| compound | symmetry | case | method | D(E) averaged from about 0.4 eV below to about 0.4 eV above EF [states/eV per atom] |
|---|---|---|---|---|
| Hf₂PtSi₂ | P4/mbm, tetragonal | neutral Pt monovacancy, 40-atom simulation cell | MS-B86bl | 0.375 |